DFT results

[rev-vdW-DF2] substitutional Mg impurity at a lattice site 4.5 Å beneath the (0001) surface of Ti (remark: magnetic, but relaxed without spin): h_Mg above the clean-surface top atomic plane = -4.46 angstrom, Mg off-centering distance = 0.06 angstrom, nearest-neighbor Mg–Ti distance = 2.91 angstrom, partial charge on Mg from Bader analysis = 1.30 e, maximum host-atom displacement Δr_max = 0.08 angstrom